Simulation summary

* Al7As2Sb5 (space group R3m), +1% [11-20] uniaxial strain: DFT-HSE06 (remark: without LO-TO splitting) highest-frequency Γ mode without LO–TO splitting 369 cm-1